Calculated properties

FeSi (space group P6/mmm) by DFT (PBEsol) => total magnetic moment per atom 0.57 Bohr magnetons per atom; vs observed: FeSi (phase not stated): saturation moment per atom 0.1 μB (5 K, disordered alloy, per Fe atom, magnetisation measurements)